AsSe2 [C2, no. 5]
functional: HSE06
calculated band gap: 1.27 eV

Lu2Ca3O6 [P-3m1, no. 164], (0001) surface
functional: the study of adsorption in HSE06 (starting from r2SCAN's structures)
adsorption energy of F by HSE06: 2.33 eV

Hf2RuPb2 [I4/mmm]
functional: r2SCAN
formation energy: -0.24 eV per atom

Ba2ZnSe3 [Pnma]
functional: r2SCAN+rVV10
elongation of the equilibrium shape: 1.09
flatness of the equilibrium shape: 1.05
share of the equilibrium shape on its main form of face: 33 %
mean surface energy of the equilibrium shape: 0.56 J/m²
formation energy of a 5 nm particle: -1.751 eV per atom
sphericity of the equilibrium shape: 0.92

antifluorite Rb2O [Fm-3m]
functional: HSE06
calculated least direct gap: 3.36 eV

Ti4C3As2 [R-3m, no. 166]
functional: r2SCAN
density: 4.96 g/cm³
energy above competing phases: 69 meV/atom
cohesive energy: 6.10 eV/atom
states at Fermi level: 0.18 per eV per atom

Nb2Ga2GeSi [Cmcm]
functional: r2SCAN
density: 7.22 g/cm³
energy above competing phases: 105 meV/atom
cohesive energy: 4.84 eV/atom
states at Fermi level: 0.37 per eV per atom

Ir2Lu4N [Fd-3m, no. 227]
functional: r2SCAN
magnetic moment: 0.00 μB per atom